First-principles data

(112̄0)-oriented NaNCO surface in R3m, 3.5 Å film
functional: GGA-PBEsol
ionization energy: 6.63 eV

(112̄0)-oriented HfSiC₂ surface in P6₃mc, 8.3 Å film
functional: GGA-PBE
ionization energy: 3.82 eV

(100)-oriented In₃Ga₂As₅ surface in I4̄m2, 6.4 Å film
functional: LAK
ionization energy: 5.12 eV

(100)-oriented Si₃CGe₂ surface in I4̄m2, 3.6 Å film
functional: GGA-PBEsol
ionization energy: 4.26 eV